Simulation summary

Q: What does DFT-r2SCAN give for BiHg$_{2}$La (P4/mmm)?
A: The magnetic moment per atom is 0.0 μ_B/atom.

Q: What does DFT-r2SCAN give for ThY$_{2}$ (R$\bar{3}$m)?
A: The magnetic moment per atom is 0.0 μ_B/atom.

Q: What does DFT-HSE06 give for xenotime YPO$_{4}$?
A: The magnetic moment per atom is 0.0 μ_B/atom.

Task: estimate the DFT-r2SCAN result for wilkmanite (Ni3Se4) (C2/m).
Answer: magnetic moment per atom 0.1 μ_B/atom

Task: estimate the DFT-r2SCAN result for Tc$_{3}$NaAs$_{2}$ (C2/m).
Answer: magnetic moment per atom 0.0 μ_B/atom

Task: estimate the r²SCANh result for Sc$_{2}$Se$_{3}$O$_{10}$ (P2$_{1}$/c).
Answer: magnetic moment per atom 0.0 μ_B/atom

Task: estimate the DFT-r2SCAN result for Ag3Au4 (Immm).
Answer: magnetic moment per atom 0.0 μ_B/atom

Q: What does DFT-r2SCAN give for ZnMgSi$_{2}$As$_{4}$ (I$\bar{4}$)?
A: The magnetic moment per atom is 0.0 μ_B/atom.

Task: estimate the DFT-r2SCAN result for RhFe$_{8}$ (I4/mmm).
Answer: magnetic moment per atom 2.5 μ_B/atom

Task: estimate the DFT-r2SCAN result for LaTiN2 (P4/nmm).
Answer: magnetic moment per atom 0.0 μ_B/atom

Q: What does DFT-r2SCAN give for Ga$_{2}$ZnGeN$_{4}$ (Pmn2$_{1}$)?
A: The magnetic moment per atom is 0.0 μ_B/atom.

Task: estimate the r²SCANh result for MgAg$_{2}$SiS$_{4}$ (Pc).
Answer: magnetic moment per atom 0.0 μ_B/atom

Q: What does r²SCAN+rVV10 give for celestine (SrSO$_{4}$) (Pnma)?
A: The magnetic moment per atom is 0.0 μ_B/atom.

Task: estimate the DFT-r2SCAN result for Ti$_{2}$CaN$_{3}$ (Immm).
Answer: magnetic moment per atom 0.0 μ_B/atom

Q: What does DFT-r2SCAN give for Nd2Ta2O7Cl2 (C2/m) (remark: 4f moments left out)?
A: The magnetic moment per atom is 0.0 μ_B/atom.

Q: What does r²SCAN+rVV10 give for HgAg$_{2}$SiS$_{4}$ (I$\bar{4}$2m)?
A: The magnetic moment per atom is 0.0 μ_B/atom.

Q: What does DFT-r2SCAN give for Pb$_{3}$CuY$_{5}$ (P6$_{3}$/mcm)?
A: The magnetic moment per atom is 0.0 μ_B/atom.

Task: estimate the DFT-HSE06 result for Rb3SiS3 (C2/m).
Answer: magnetic moment per atom 0.0 μ_B/atom

Q: What does DFT-r2SCAN give for GaFeMn (P3m1)?
A: The magnetic moment per atom is 2.0 μ_B/atom.

Task: estimate the DFT-r2SCAN result for TaCoSi (Pnma).
Answer: magnetic moment per atom 0.0 μ_B/atom

Task: estimate the DFT-r2SCAN result for Ti$_{5}$Sr$_{5}$O$_{13}$ (P4/m) (remark: the magnetic order is undecided).
Answer: magnetic moment per atom 0.2 μ_B/atom

Q: What does DFT-r2SCAN give for Ta2MoOs (Fm-3m)?
A: The magnetic moment per atom is 0.0 μ_B/atom.

Task: estimate the r²SCANh result for Cd$_{2}$HgMgS$_{4}$ (I$\bar{4}$2m).
Answer: magnetic moment per atom 0.0 μ_B/atom

Q: What does DFT-r2SCAN give for SnRhTh (P$\bar{6}$2m)?
A: The magnetic moment per atom is 0.0 μ_B/atom.

Task: estimate the DFT-r2SCAN result for Ni$_{4}$CuSe$_{8}$ (F$\bar{4}$3m).
Answer: magnetic moment per atom 0.0 μ_B/atom

Q: What does DFT-r2SCAN give for NbAs (I4$_{1}$md)?
A: The magnetic moment per atom is 0.0 μ_B/atom.

Q: What does DFT-r2SCAN give for HgCu$_{2}$Nd$_{2}$ (Cmmm) (remark: 4f moments left out)?
A: The magnetic moment per atom is 0.0 μ_B/atom.

Task: estimate the DFT-r2SCAN result for Al$_{5}$Lu$_{3}$O$_{12}$ (Ia$\bar{3}$d).
Answer: magnetic moment per atom 0.0 μ_B/atom

Task: estimate the DFT-r2SCAN result for PtSi$_{3}$P$_{2}$ (P1).
Answer: magnetic moment per atom 0.0 μ_B/atom

Q: What does DFT-r2SCAN give for ordered Sn$_{0.75}$Ge$_{0.25}$ (P$\bar{4}$m2)?
A: The magnetic moment per atom is 0.0 μ_B/atom.

Q: What does DFT-PBEsol give for RuCr$_{2}$ (Fd$\bar{3}$m)?
A: The magnetic moment per atom is 0.0 μ_B/atom.

Q: What does DFT-r2SCAN give for Zn$_{5}$Sr (P6/mmm)?
A: The magnetic moment per atom is 0.0 μ_B/atom.